First-principles data

- gas-phase reaction MoCp2H2 → MoCpH2 + Cp: PBE0-D3(BJ) shortest Mo-C separation between the reactant's central atom and its leaving ligand 2.227 Å, largest Mo-C separation between the centre and the leaving ligand in the reactant 2.317 Å, Wiberg-Mayer bond order to the leaving group (total) 1.72, total Bader charge of the departing ligand in the reactant complex -0.38 e, electronic dissociation energy to unrelaxed fragments 594 kJ mol⁻¹
- bare Ag(111), ordered monolayer of the thiol C12H26S (R-SH → RS* + ½ H2, R = dodecyl), 5.56 molecules per nm², 2 per cell: BEEF-vdW on rev-vdW-DF2 geometries (remark: not checked against measurements; without the metal adatoms that real thiolates bind) per-molecule reaction energy ΔEr (from the uncoated surface and gaseous reactant, ΔEr < 0 favorable) -1.01 eV
- gas-phase dissociative ionization e⁻ + dmbd → CH3C(CH2)C(CH)CH3 + H⁺ + 2 e⁻, parent molecule: 2,3-dimethyl-1,3-butadiene: PBE0-D3(BJ)//ωB97X-D3(BJ) thermochemical onset at 0 K 18.24 eV
- In-doped rutile TiO2 with 2 In replacing Ti and 1 O vacancy per 8 formula units, lowest-energy config. found, zero-stress cell, s.g. Imm2, ideal-rutile axes a ≤ b, monodomain, const. strain, 0 K: LDA (remark: the same calculation in r2SCAN+rVV10 missed its lab check; undoped rutile TiO2 comes out much too soft) large-signal permittivity along b over ±1 MV/cm 34.2, induced polarization along b at 1 MV/cm (stiffer sense) 2.91 μC cm⁻², volumetric capacitive energy density at 1 MV cm⁻¹ along b, for the field sign giving the smaller induced polarization 1.44 J/cm³, P_ind along b at 1 MV/cm (softer field polarity) 2.96 μC cm⁻², stored energy density at 1 MV/cm along the b axis for the softer field polarity 1.47 J/cm³
- amorphous Si3N4 slab terminated by F (4.3 per nm²) and NH (4.3 per nm²), reaction RuO4 → RuO3* + O* (with further changes of bonds, opening one of the surface's Si-N bonds), A = 1.16 nm², P = 10 Pa: transition-state theory on r2SCAN+rVV10 (remark: this method missed its lab check on sticking probabilities; a higher saddle may lie on the way; an unconfirmed saddle; an upper limit; its edge-sharing tetrahedra may be unusually reactive; one patch of a glass that a learned potential made; other bonds change too; the slab has a lower form; with estimated vibrations) log10 of net reaction events per site per second at 150 °C, disregarding competing reactions -6.4, log10 of net reaction events per site per second at 250 °C, disregarding competing reactions -5.2, log10 of net reaction events per site per second at 350 °C, disregarding competing reactions -4.4, log10 of net reaction events per site per second at 450 °C, disregarding competing reactions -3.9
- SbEt3 adsorbed on hydroxylated α-Al2O3(0001), with 15.3 bridging OH per nm², coverage 0.73 per nm², intact: rev-vdW-DF2//r2SCAN+rVV10 (remark: not checked against measurements) adsorption energy E_ads (negative = exothermic) -0.62 eV
- hydroxylated wurtzite ZnO(0001), with 5.6 bridging OH per nm², reaction OH* + BuSH → SBu* + H2O (BuSH = butanethiol), 1.08 nm² cell: ωB97M-V//r2SCAN+rVV10 (remark: not checked against measurements; the polar slab has an unscreened field) reaction energy to the adsorbed products, relative to the separated reactants -1.93 eV, reaction energy including product desorption, relative to the separated reactants -0.75 eV, energy of the separated products relative to the separated reactants, with surface annealing -0.95 eV, ΔE_des (gaseous product) 1.18 eV
- one Au atom adsorbed on a freestanding 1H-MoS2 monolayer bearing one upper-surface V_S, at 6% biaxial tension: r2SCAN+rVV10 (remark: this method missed its lab check) binding strength at the deepest site, measured from the isolated atom (positive if bound) 3.92 eV, E_f at the lowest-energy site (μ_Au = bulk Au) -0.10 eV, energy at the most stable site relative to an adatom on the pristine sheet -2.81 eV
- a-InZnO (In:Zn = 1:1), O atom (of a hydroxyl; neighbours In at 2.12 Å (which has 5 O), In at 2.16 Å (5 O), Zn at 2.46 Å (5 O); H at 1.040 Å; 1.04 Å from the defect) at interstitial H (charge +1; as a hydroxyl; nearest metals Zn at 2.4 Å, In at 2.5 Å, Zn at 2.6 Å, In at 2.7 Å and Zn at 2.7 Å): r2SCAN (remark: not checked against measurements; a learned potential made the glass; includes a lasting rearrangement of the glass; without the cell's charged background, about 0.2 eV higher per unit of positive charge; with the core hole its sign may differ) ΔEB(O 1s, initial state) with respect to the pristine-film O average 0.25 eV, O 1s BE shift (initial state only, same atom, defective minus pristine) 0.78 eV
- O at the Cu/TiN coincidence phase boundary with (111) planes facing each other and Ti-terminated TiN, substitution at the most open Cu site, coverage one solute per 0.66 nm², 4 and 3 surface cells matched, relative rotation 30°, TiN strained -2.4% and -2.4%: r2SCAN (remark: not checked against measurements; an idealized interface, with no sites tried inside the TiN; the solute relaxes over 1 Å off that site) solute segregation energy, referenced to an interstitial site in bulk Cu (negative values favour segregation) -2.77 eV
- TiI4 adsorbed on the amorphous HfO2 surface carrying 6.7 OH per square nanometre, not dissociated, surface concentration 0.84E14 cm-2: ωB97M-V//r2SCAN+rVV10 (remark: not checked against measurements; one small patch, and a learned potential made the glass) adsorption energy E_ads (negative = exothermic) -2.45 eV
- initially bare TiN(100), after adsorbing 1.4 Cl per nm², reaction Cl(g) → Cl(surface), 0.71 nm² cell: r2SCAN+rVV10 (remark: not checked against measurements) average ΔE of reaction over the coverage range from zero to the present coverage -4.16 eV